Calculated properties

Calculations on a Zn atom (bonded to 4 O; 2.70 Å from the defect) at interstitial H (charge -1; as H on metal; nearest metals Zn at 1.6 Å, Ga at 1.9 Å, Zn at 2.7 Å, Zn at 3.0 Å and Zn at 3.6 Å) in amorphous InGaZnO4 (a-InGaZnO4) with HSE06 on r2SCAN geometries (remark: such values missed their lab check; a learned potential made the glass; usually not the lowest form at this charge) yield a ⁶⁷Zn quadrupolar coupling constant C_Q of -31.5 MHz.